DFT results

Tl2TiCl6 in Fm-3m, temperature: 600, doping: 21 by a relaxation time of 10 fs in r²SCAN → peak power factor with electrons at 600 K for 10 fs 32.4 μW/(cm K²), peak power factor with holes at 600 K for 10 fs 54.4 μW/(cm K²)
tetragonal Li$_{3}$AlP$_{2}$ in P$\bar{4}$m2, no. 115, temperature: 600, doping: 20 by a relaxation time of 10 fs in r²SCAN with spin-orbit coupling → peak power factor with electrons at 600 K for 10 fs 48.6 μW/(cm K²), peak power factor with holes at 600 K for 10 fs 86.8 μW/(cm K²)
gamma-palladium dichloride in P2$_{1}$/c, no. 14, temperature: 600, doping: 21 by a relaxation time of 10 fs in r²SCAN with spin-orbit coupling → peak power factor with electrons at 600 K for 10 fs 19.9 μW/(cm K²), peak power factor with holes at 600 K for 10 fs 25.0 μW/(cm K²)
trigonal ThCu$_{2}$P$_{2}$ in P$\bar{3}$m1, no. 164 by a relaxation time of 10 fs in r²SCAN with spin-orbit coupling → peak power factor with electrons at 600 K for 10 fs 32.6 μW/(cm K²), peak power factor with holes at 600 K for 10 fs 45.7 μW/(cm K²)
TiSe3 in P21/m, temperature: 600, doping: 21 by a relaxation time of 10 fs in r²SCAN with spin-orbit coupling → peak power factor with electrons at 600 K for 10 fs 82.0 μW/(cm K²), peak power factor with holes at 600 K for 10 fs 19.8 μW/(cm K²)
orthorhombic magnesium peroxide in Pnnm, no. 58, temperature: 600, doping: 21 by r²SCAN with spin-orbit coupling → peak power factor with electrons at 600 K for 10 fs 27.2 μW/(cm K²), peak power factor with electrons at 600 K for 10 fs along the best axis 38.5 μW/(cm K²), conductivity mass with 10²¹ holes per cm³ at 600 K 3.98 mₑ, peak power factor with holes at 600 K for 10 fs 56.7 μW/(cm K²), peak power factor with holes at 600 K for 10 fs along the best axis 117.9 μW/(cm K²)
ScSCl in Pmmn, temperature: 600, doping: 21 by a relaxation time of 10 fs in r²SCAN with spin-orbit coupling → peak power factor with electrons at 600 K for 10 fs 53.8 μW/(cm K²), peak power factor with holes at 600 K for 10 fs 15.7 μW/(cm K²)
SrMgAsH in P3m1, temperature: 600, doping: 20 by a relaxation time of 10 fs in r²SCAN with spin-orbit coupling → peak power factor with electrons at 600 K for 10 fs 48.2 μW/(cm K²), peak power factor with holes at 600 K for 10 fs 8.5 μW/(cm K²)
Sr2IrH5 in I4mm, temperature: 600, doping: 20 by a relaxation time of 10 fs in r²SCAN with spin-orbit coupling → peak power factor with electrons at 600 K for 10 fs 33.1 μW/(cm K²), peak power factor with holes at 600 K for 10 fs 24.2 μW/(cm K²)
hexagonal hafnium disulphide in P6$_{3}$mc, no. 186, temperature: 600, doping: 21 by a relaxation time of 10 fs in r²SCAN with spin-orbit coupling → peak power factor with electrons at 600 K for 10 fs 85.5 μW/(cm K²), peak power factor with holes at 600 K for 10 fs 32.6 μW/(cm K²)
BaMg2Sb2 in P-3m1, temperature: 600, doping: 19 by a relaxation time of 10 fs in r²SCAN with spin-orbit coupling → peak power factor with electrons at 600 K for 10 fs 42.5 μW/(cm K²), peak power factor with holes at 600 K for 10 fs 15.7 μW/(cm K²)
rhombohedral CaSiH$_{6}$ in R$\bar{3}$m, no. 166, temperature: 600, doping: 21 by a relaxation time of 10 fs in r²SCAN with spin-orbit coupling → peak power factor with electrons at 600 K for 10 fs 7.5 μW/(cm K²), peak power factor with holes at 600 K for 10 fs 69.2 μW/(cm K²)
orthorhombic K$_{2}$AuSb in Cmcm, no. 63, temperature: 600, doping: 19 by a relaxation time of 10 fs in PBEsol → peak power factor with electrons at 600 K for 10 fs 15.5 μW/(cm K²), peak power factor with holes at 600 K for 10 fs 29.2 μW/(cm K²)
NaLi3TiSe4 in P-43m, temperature: 600, doping: 21 by a relaxation time of 10 fs in r²SCAN with spin-orbit coupling → peak power factor with electrons at 600 K for 10 fs 27.2 μW/(cm K²), peak power factor with holes at 600 K for 10 fs 32.1 μW/(cm K²)
cubic CsK$_{2}$As in Fm$\bar{3}$m, no. 225, temperature: 600, doping: 21 by a relaxation time of 10 fs in r²SCAN with spin-orbit coupling → peak power factor with electrons at 600 K for 10 fs 25.0 μW/(cm K²), peak power factor with holes at 600 K for 10 fs 59.4 μW/(cm K²)
SrSnH6 in R-3m, temperature: 600, doping: 21 by a relaxation time of 10 fs in r²SCAN with spin-orbit coupling → peak power factor with electrons at 600 K for 10 fs 6.3 μW/(cm K²), peak power factor with holes at 600 K for 10 fs 95.8 μW/(cm K²)
rhombohedral K$_{3}$Au$_{3}$P$_{2}$ in R$\bar{3}$m, no. 166, temperature: 600, doping: 19 by a relaxation time of 10 fs in PBEsol → peak power factor with electrons at 600 K for 10 fs 50.9 μW/(cm K²), peak power factor with holes at 600 K for 10 fs 52.8 μW/(cm K²)
Ni2Hf2SeS3 in P3m1, temperature: 600, doping: 21 by a relaxation time of 10 fs in r²SCAN with spin-orbit coupling → peak power factor with electrons at 600 K for 10 fs 60.8 μW/(cm K²), peak power factor with holes at 600 K for 10 fs 11.2 μW/(cm K²)
tetragonal LiBeP in P4/nmm, no. 129, temperature: 600, doping: 20 by a relaxation time of 10 fs in r²SCAN with spin-orbit coupling → peak power factor with electrons at 600 K for 10 fs 57.7 μW/(cm K²), peak power factor with holes at 600 K for 10 fs 52.3 μW/(cm K²)
UO2Br2 in I4/mmm, temperature: 600, doping: 20 by a relaxation time of 10 fs in r²SCAN with spin-orbit coupling → peak power factor with electrons at 600 K for 10 fs 8.5 μW/(cm K²), peak power factor with holes at 600 K for 10 fs 11.0 μW/(cm K²)
rhombohedral scandium oxychloride in R$\bar{3}$m, no. 166, temperature: 600, doping: 21 by a relaxation time of 10 fs in r²SCAN with spin-orbit coupling → peak power factor with electrons at 600 K for 10 fs 25.1 μW/(cm K²), peak power factor with holes at 600 K for 10 fs 18.4 μW/(cm K²)
HgUO4 in R-3m, temperature: 600, doping: 20 by a relaxation time of 10 fs in r²SCAN with spin-orbit coupling → peak power factor with electrons at 600 K for 10 fs 21.4 μW/(cm K²), peak power factor with holes at 600 K for 10 fs 51.0 μW/(cm K²)
rhombohedral PbPtF$_{6}$ in R$\bar{3}$m, no. 166, temperature: 600, doping: 21 by a relaxation time of 10 fs in r²SCAN with spin-orbit coupling → peak power factor with electrons at 600 K for 10 fs 15.2 μW/(cm K²), peak power factor with holes at 600 K for 10 fs 20.0 μW/(cm K²)
marcasite-type iron diphosphide in Pnnm, no. 58, temperature: 600, doping: 21 by r²SCAN with spin-orbit coupling → peak power factor with electrons at 600 K for 10 fs 31.9 μW/(cm K²), peak power factor with electrons at 600 K for 10 fs along the best axis 45.0 μW/(cm K²), conductivity mass with 10²¹ holes per cm³ at 600 K 3.17 mₑ, peak power factor with holes at 600 K for 10 fs 57.5 μW/(cm K²), peak power factor with holes at 600 K for 10 fs along the best axis 89.2 μW/(cm K²)